CdS(110) [F-43m] covered by Co2Si(101) [Pnma] / r²SCAN+rVV10 (remark: this method failed a lab check: work of separation) / W_sep: 1.87 J/m^2
TaSb2(10-1) [C2/m] covered by CuAu3(111) [Pm-3m], coincidence cell 2 / r²SCAN+rVV10 / W_sep: 1.39 J/m^2 / minimum atom–atom distance between film and substrate: 2.63 angstrom / junction contact potential: 0.246 eV
TiAl(101) on a MgF2(100) substrate / r²SCAN+rVV10 (remark: this method failed a lab check: a work of adhesion's change between two substrates) / W_sep: 0.480 J/m^2 / effective work of adhesion min(W_sep, 2γ_metal): 0.483 J/m^2 / equilibrium contact angle: 140 deg
Zr(0001) [P63/mmc] covered by PtCoO2(0001) [R-3m] / r²SCAN+rVV10 / W_sep: 7.15 J/m^2 / minimum atom–atom distance between film and substrate: 2.50 angstrom / junction contact potential: 0.926 eV